First-principles data

Task: estimate the GGA-PBEsol result for LiNaMoS4 in I-4.
Answer: me* 1.32 mₑ

Q: What does r²SCAN give for SnSr3Li4GeN6 in Cm?
A: The me* is 0.30 mₑ.